At the PBEsol level, the (101) facet of Hf4CuP (P4/mcc, #124) (6.0-Å-thick slab) shows a surface energy of 2.08 J/m2.
According to r²SCAN, the (10-10) facet of Y2SiSe (R-3m, #166) (4.7-Å-thick slab) has a surface energy of 1.21 J/m2.
According to EAM (force field), the (001) facet of CoPt5Ni6 (Immm, #71) (11.2-Å-thick slab) has a surface energy of 2.53 J/m2.
At the vdW-DF-C09 level, the (11-20) facet of Ba2AuCuAs2 (P-6m2, #187) (4.4-Å-thick slab) (remark: doubtful: it includes the strain energy of another functional's geometry) shows a surface energy of 0.94 J/m2.
According to HSE06, the (100) facet of WPt4Cu3 (I4/mmm, #139) (3.9-Å-thick slab) (remark: doubtful: it includes the strain energy of another functional's geometry) has a surface energy of 1.99 J/m2.
At the LDA level, the (110) surface of InTeS (Cmcm) (11.3 Å film) shows a surface energy of 0.60 J/m2.
At the SevenNet-l3i5 (machine-learned potential) level, the (001) surface of TiNiP (Pnma) (3.4 Å film) shows a surface energy of 1.96 J/m2.
At the r2SCAN+D3(BJ)-ATM level, the (100) facet of BaCuGa3 (I4mm, #107) (4.4-Å-thick slab) shows a surface energy of 0.96 J/m2.
At the rigid-ion Morse (force field) level, the (010) facet of Mg2ZnO3 (Ama2, #40) (11.9-Å-thick slab) shows a surface energy of 0.84 J/m2.
According to PET-MAD-S 1.6 (machine-learned potential), the (11-20) facet of InGaAlAs3 (P3m1, #156) (8.2-Å-thick slab) has a surface energy of 0.64 J/m2.
At the HSE06 level, the (100) facet of ScRhPtSn (I-4m2, #119) (4.2-Å-thick slab) (remark: doubtful: it includes the strain energy of another functional's geometry) shows a surface energy of 1.38 J/m2.
At the optB86b-vdW level, the (111) facet of α′-Ag3In (Pm-3m, #221) (9.6-Å-thick slab) (remark: doubtful: it includes the strain energy of another functional's geometry) shows a surface energy of 0.87 J/m2.
According to r2SCAN+SOC, the (010) facet of La2PtGa (P2_1/m, #11) (13.0-Å-thick slab) (remark: doubtful: it includes the strain energy of another functional's geometry) has a surface energy of 0.97 J/m2.
According to r2SCAN+SOC, the (100) facet of MgLaCuGa2 (I-4m2, #119) (4.3-Å-thick slab) (remark: doubtful: it includes the strain energy of another functional's geometry) has a surface energy of 1.09 J/m2.
At the BLYP level, the (001) facet of La2In (Pnma, #62) (9.8-Å-thick slab) (remark: doubtful: it includes the strain energy of another functional's geometry) shows a surface energy of 0.67 J/m2.
According to r²SCAN, the (110) facet of Mn2AlSi (P4/mmm, #123) (8.1-Å-thick slab) has a surface energy of 1.02 J/m2.
According to PBEsol, the (110) facet of Sc4PtIn3 (P4/mmm, #123) (6.8-Å-thick slab) has a surface energy of 1.16 J/m2.
According to PBEsol, the (100) facet of PtNi6Zn2 (C2/m, #12) (3.8-Å-thick slab) has a surface energy of 2.15 J/m2.
According to MACE-MPA-0 (machine-learned potential), the (010) facet of YHOS (P2_1/m, #11) (5.8-Å-thick slab) has a surface energy of 0.74 J/m2.
At the LDA level, the (100) facet of LaSe2 (Immm, #71) (4.3-Å-thick slab) (remark: doubtful: it includes the strain energy of another functional's geometry) shows a surface energy of 0.63 J/m2.
At the r²SCAN level, the (11-20) facet of RbK3Na2As2 (P3m1, #156) (10.6-Å-thick slab) shows a surface energy of 0.34 J/m2.
According to optB88-vdW, the (110) facet of LaYInGa (F-43m, #216) (10.5-Å-thick slab) (remark: doubtful: it includes the strain energy of another functional's geometry) has a surface energy of 0.99 J/m2.
At the r²SCAN level, the (010) facet of Cs2PbZn2S4 (C2/m, #12) (4.0-Å-thick slab) shows a surface energy of 0.29 J/m2.
At the PBEsol level, the (110) facet of ScZrRuAg (P4mm, #99) (6.7-Å-thick slab) shows a surface energy of 1.56 J/m2.
According to r2SCAN+D4, the (100) surface of Cd2OSe (Pnma) (6.0 Å film) (remark: doubtful: it includes the strain energy of another functional's geometry) has a surface energy of 0.44 J/m2.
At the r2SCAN+D4 level, the (001) facet of Ag4Al3 (I4/mmm, #139) (13.9-Å-thick slab) (remark: doubtful: it includes the strain energy of another functional's geometry) shows a surface energy of 1.57 J/m2.
At the PET-OMAD-S (machine-learned potential) level, the (10-10) surface of Ca3PdAl3Ge2 (P-62m) (12.0 Å film) shows a surface energy of 1.02 J/m2.
According to HSE06, the (010) surface of Hf2Mo3Si4 (P21/c) (6.7 Å film) (remark: doubtful: it includes the strain energy of another functional's geometry) has a surface energy of 2.41 J/m2.
At the r2SCAN+SOC level, the (11-20) surface of MgGa (P-6m2) (4.7 Å film) shows a surface energy of 0.66 J/m2.
At the LDA level, the (100) surface of CaNbIr2Al (I-4m2) (8.3 Å film) (remark: doubtful: it includes the strain energy of another functional's geometry) shows a surface energy of 1.81 J/m2.
According to vdW-DF2, the (100) facet of Ac4CoCl5 (Immm, #71) (6.0-Å-thick slab) (remark: doubtful: it includes the strain energy of another functional's geometry) has a surface energy of 0.53 J/m2.
According to PBEsol, the (101) facet of V8Ru (I4/mmm, #139) (11.2-Å-thick slab) has a surface energy of 3.07 J/m2.